DFT results

DD-RSH-CAM predicts that Gd on the Be site in wurtzite BeO (remark: the carriers may be the host's own; this method missed its lab check on levels) has an emission width at 300 K (hole capture at charge 0) of 0.83 eV.
HSE06 predicts that Ni on the Al site in luzonite Ga0.75Al0.25As (ordered phase of the alloy) (remark: a charge may not be stable; this method missed its lab check on levels) has an emission width at 300 K (hole capture at charge -2) of 0.24 eV.